Computed values

With r2SCAN+rVV10, we obtain for Si substituting for Al (site 2 of 3) in MnAl6 (Cmcm) (8.33% Si) a DOS within ~0.4 eV of E<sub>F</sub> of 0.322 states/eV per atom.